Calculated properties

the study of a defect (r²SCAN+rVV10, against HSE06's band edges) run on InSiTe3 [P-31m], oxygen interstitial defect finished: formation energy of the defect with the Fermi level at mid-gap, under growth conditions that favour it = 2.59 eV, interstitial formation energy at mid-gap (elemental reference) = -1.78 eV